First-principles data

Calculations on triclinic Lu3AuO6 in No. 2 with DFT (PBEsol) yield an arithmetic mean of the Voigt and Reuss shear moduli of 71.82 GPa, a Young's modulus (Voigt–Reuss–Hill average) of 188.1 GPa, a Poisson's ratio (Voigt–Reuss–Hill average) of 0.309, a longitudinal acoustic velocity (polycrystalline average) of 4.933 km/s and a transverse wave speed c_T in a polycrystalline solid of 2.592 km/s.